- diamond cubic Si [Fd-3m], Au on Si's site next to Ga on Si's site, charge -1, spin 1/2, about Cs symmetry, nucleus: Si with 4 Si at 2.32 to 2.36 Å, 4.69 Å from the atom with the most spin, mean of 2 alike: hybrid DFT (HSE06) (remark: the isotropic part lacks core polarization) ²⁹Si isotropic hyperfine coupling constant -13.9 MHz, ²⁹Si dipolar hyperfine coupling T (A∥ = a_iso + 2T) -2.49 MHz
- 4H-SiC, fluorine incorporated on the carbon sublattice neighboring vanadium incorporated on the silicon sublattice, 4H polytype, charge +3, spin 1/2, on the quasi-cubic site of C and the quasi-cubic site of Si, about C1 symmetry, nucleus: Si with 4 C at 1.85 to 1.94 Å and 1 V at 2.62 Å, 2.62 Å from the atom with the most spin: hybrid DFT (HSE06) (remark: the isotropic part lacks core polarization) ²⁹Si isotropic hyperfine coupling constant -33.1 MHz, ²⁹Si dipolar hyperfine coupling T (A∥ = a_iso + 2T) -1.15 MHz
- β-Si3N4, Pb_Si defect, charge -1, spin 1/2, about Cs symmetry, nucleus: Si with 4 N at 1.65 to 1.76 Å, 3.04 Å from the atom with the most spin, mean of 2 alike: hybrid DFT (HSE06) (remark: this charge is never the stable one; the isotropic part lacks core polarization) ²⁹Si isotropic hyperfine coupling constant 8.46 MHz, ²⁹Si dipolar hyperfine coupling T (A∥ = a_iso + 2T) -0.73 MHz